Calculated properties

formula	space group	method	formation energy [eV/atom]
Ba3Ni2As2H4	#139	r2SCAN	-0.67
CaBr2O4	#70	r2SCAN	-0.79
InSb2Te	#166	r²SCAN+rVV10	0.02
Pt2ZrSe6	#162	r²SCAN+rVV10	-0.72
Ta2Ge	#140	r²SCAN+rVV10	-0.35
Ba2Tl3Ga	#10	r2SCAN	-0.49
CsLaSe2	#166	r²SCAN+rVV10	-2.10
LuCoGa5	P4/mmm	r2SCAN	-0.43